Computed values

We ran DFT-r2SCAN on hauerite (MnS2) (Pa-3) and found that its smallest sulfur–sulfur separation d_min is 2.09 Å and its NN Mn–S separation is 2.57 Å.